Calculated properties

r2SCAN molecular dynamics predicts that the recoil ejection of SiHF from the surface of H-terminated Si₀.₅Ge₀.₅(100)-(2×1) (one H per dimer atom) after addition of 3.3 HF per nm² (1.22 nm² cell, 0 K, one simulation of a 5.479 eV kick along the outward normal to the whole SiHF unit, which is anchored by 2 Si-Ge bonds and whose Si sits 3.13 Å below the top atom) has a maximum retarding force on the recoiling SiHF fragment of 3.22 eV/Å, a distance risen by the SiHF when the restoring force peaks of 0.950 Å, an emission angle θ with respect to the surface normal as the SiHF comes clear of 32 °, a translational kinetic energy of SiHF parallel to the surface at the moment of escape of 0.06 eV, an internal (rotational + vibrational) kinetic energy of the ejected SiHF as it comes clear of 0.42 eV and a kinetic energy in the slab upon escape of the SiHF species of 0.58 eV.